First-principles data

DFT (LDA) run on BaRb2SiSe4 [I-42m, #121] finished: effective mass of electrons = 0.28 m0
DFT-HSE06 run on C5Cl3MnO5Sn [P2_1/c, #14] finished: effective mass of electrons = 1.72 m0
DFT-PBEsol run on ScBN2 [P3m1] (remark: doubtful) finished: effective mass of electrons = 0.94 m0
DFT-HSE06 run on CsAs4N3O6 [P6/mmm, #191], applied [1-100]–[11-20] shear of +3.6% finished: effective mass of electrons = 0.44 m0
DFT-PBEsol run on CuBGe4N4 [P-43m] finished: effective mass of electrons = 0.45 m0
DFT-r2SCAN run on Cd2GeSiN4 [I-42m, #121] finished: effective mass of electrons = 0.17 m0
r2SCAN+D4 run on C2H6Hg2O6S2 [C2/c], at 6 GPa finished: effective mass of electrons = 0.71 m0
DFT-PBEsol run on Ca3WO6 (tricalcium tungstate) [P2_1/c, #14], ε_biax = +1.5% in the (100) plane finished: effective mass of electrons = 1.10 m0
DFT-HSE06 run on SrMnTeO6 [P312] (remark: doubtful) finished: effective mass of electrons = 2.11 m0
DFT-PBEsol run on Cd3Y2O6 [R3m], on the lattice of Mg3Y2O6 finished: effective mass of electrons = 0.25 m0
r2SCAN+D4 run on C30H36Br2N2O4 [P-1, #2] (remark: doubtful) finished: effective mass of electrons = 5.37 m0
DFT-PBEsol run on K3NbO4 [I-42m] finished: effective mass of electrons = 0.64 m0